Calculated properties

Crystal	Symmetry	System	Method	Remark	Surface energy [J/m2]
Au2 Ca5	C2/c	(100) face	r2SCAN+rVV10	-	0.7
Co2 Fe1	I4/mmm	(110) face	r2SCAN	-	2.6
Ge1 O8 Zr3	I-42m	(105) face	r2SCAN	-	1.6
Ag1 Ga2 Li2	R-3m	(01-12) face	r2SCAN	-	0.7
Rh1 Ru3	P63/mmc	(20-21) face	r2SCAN	-	3.0
Co1 Nb4 Si1	P4/mcc	(310) face, spin polarization neglected	r2SCAN	-	2.8
C1 Hf4 N1	Imma	(110) face	r2SCAN	-	1.8
Zn2Si2SbAs3	C2	(001) surface	r2SCAN	-	0.7
S2 Te1 Y2	P-3m1	(01-11) face	r2SCAN+rVV10	-	0.6
C1 F3 I1	Cmce	(101) face	r2SCAN+rVV10	-	0.1
O4 S2 Sc4 Te1	Amm2	(001) face	r2SCAN	may be polar	0.9
C3 Ta2 Ti1	P-3m1	(10-12) face	r2SCAN	-	1.8
Ca1 Nb1 O4	P-1	(110) face	r2SCAN	-	0.6
Ag6 Mg1 Sn1	Pmm2	(211) face	r2SCAN	-	0.8
Cu2ZnSnTe2Se2	C2	(120) surface	r2SCAN+rVV10	-	0.5
Mg3 S1 Se2	Cc	(13-3) face	r2SCAN	-	0.6
Sb2 Te3	R-3m	(01-18) face	LDA	-	0.3
In2SiTe	I-42d	(102) surface	r2SCAN+rVV10	-	0.7
Hf3C2O	Immm	(010) surface	r2SCAN	-	1.8
O10 P2 Pb2 U1	P-1	(010) face	r2SCAN	-	0.3
zircon-type TbAsO4	-	(310) face	r2SCAN	-	0.9
Ag1 Ga2 Na1 O4	P21	(10-1) face	r2SCAN	may be polar	1.0
Dy1 Ni6 Si4	P-6m2	(0001) face, spin polarization neglected	r2SCAN	-	2.0
Al6 Mo1 Ti1	P4/mmm	(111) face	r2SCAN	-	1.7